Computed values

r2SCAN gives CsRbH2S2 in Pm (ε_biax = +0.75% in the (100) plane) a frequency of the lowest Γ-point optical mode (negative values denote imaginary frequencies) of 29.25 cm^-1.

PET-MAD-S 1.6 (machine-learned potential) gives Ti2Mo2C3N in Cmmm a formation energy of -0.71 eV per atom.